Simulation summary

In4SSeTe2 in Pm, #6 was studied in PBE0, where its calculated smallest direct gap equals 2.425 eV.